Calculated properties

| Formula | Symmetry | Case | Method | Strain-induced change in total energy [meV/atom] | σ (uniaxial, tension positive) [GPa] |
|---|---|---|---|---|---|
| ordered Sc0.5In0.25Ga0.25N | R3m, no. 160 | +2.4% uniaxial strain along [0001] | PBEsol | 7.061 | 8.880 |
| AlB2-type TaB2 | P6/mmm, no. 191 | -3% uniaxial strain along [11-20], other dimensions held | PET-MAD-S 1.6 (machine-learned potential) | 13.87 | -16.76 |